Computed values

niobium rhodium silicide (NbRhSi) (space group No. 216)
functional: rSCAN
energy of formation: -0.71 eV/atom

magnesium cadmium oxide (MgCdO2) (space group No. 166)
functional: PBEsol
computed band gap: 1.40 eV

B2PAs (space group No. 115), P = 12 GPa
functional: SOGGA11
remark: without LO-TO splitting
top optical phonon: 807 cm-1

Ag2InGaSeTe3 (space group No. 1), P = 6 GPa
functional: HSE06
remark: doubtful: this method may have relaxed the cell to another structure than the given one
computed smallest direct gap: 1.412 eV

CuBi2MnO6 (space group C2/m)
functional: optB88-vdW
remark: not the ground state; doubtful: it includes the strain energy of another functional's geometry
energy of formation: -1.43 eV/atom

Al4P3As (space group No. 160)
functional: GFN1-xTB (tight binding)
shear modulus (Hill average): 35.52 GPa
Young's modulus (Hill average): 90.96 GPa
elastic constant C11: 124.5 GPa
elastic constant C12: 45.52 GPa
elastic constant C13: 37.09 GPa
elastic constant C33: 132.6 GPa

lead hafnium titanium selenide (Pb2HfTiSe6) (space group No. 2)
functional: PBEsol
bulk modulus: 32 GPa

intermetallic ScRhPtIn (space group No. 119)
functional: PBEsol
volume: 16.5 Å³/atom

LaBi2O4Br (space group No. 123), under uniaxial strain of -1.6% in the [100] direction
functional: r²SCAN
remark: without LO-TO splitting
top optical phonon: 516 cm-1

lithium iridium selenide (LiIrSe2) (space group No. 164)
functional: LDA
energy of formation: -0.67 eV/atom

intermetallic WPtAg (space group No. 129), -1.2% (001) biaxial strain
functional: HSE06
remark: without LO-TO splitting
top optical phonon: 225 cm-1

GaAl3N3Sb (space group No. 156)
functional: rVV10
remark: without LO-TO splitting
top optical phonon: 733 cm-1

Au6Ag (space group P4/mmm)
functional: SOGGA
energy of formation: 0.08 eV/atom

Hg3Sn2Se2Te3 (space group No. 160)
functional: PBEsol
energy of formation: -0.19 eV/atom

zinc-blende indium(III) antimonide (space group No. 216)
functional: r²SCAN
lattice constant a: 6.557 Å
density: 5.574 g/cm³
mean distance to the nearest neighbour: 2.839 Å
mean distance from In to its 4 nearest neighbours: 2.839 Å
lab value: a = 6.45 Å, density = 5.78 g/cm³ (cubic)

nickel copper nitride (NiCuN) (space group No. 129), P = 12 GPa
functional: r²SCAN
remark: without LO-TO splitting
top optical phonon: 560 cm-1